We ran GGA-PBEsol on the band of the bend of CH bonded to two C and Ru (the 2nd highest in wavenumber of 6 such; one mode per cell) at the reacting site after the step Si-H* + RuCp2 → Si-Ru(C5H5)* + CpH on H-terminated Si(100)-(2×1) (one H per dimer atom) (computational cell 1.2 nm² in area) (remark: the product may have lower forms) and found that its harmonic frequency is 1217 1/cm.
When the ligand-exchange equilibrium [VO(O$_2$)$_2$(H$_2$O)]⁻ + H$_2$O$_2$ ⇌ [VO(H$_2$O$_2$)(O$_2$)$_2$]⁻ + H$_2$O in water (ligand, in any protonation state: peroxide) is calculated with ωB97M-V/SMD//B3LYP-D4 with 12 explicit outer waters (remark: not checked against measurements, and ωB97M-V/SMD's mean absolute error on binding constants is 1.8 log units), the log K at 25 °C is -3.8 and the standard Gibbs free energy of reaction at 25 °C is 21.6 kJ/mol.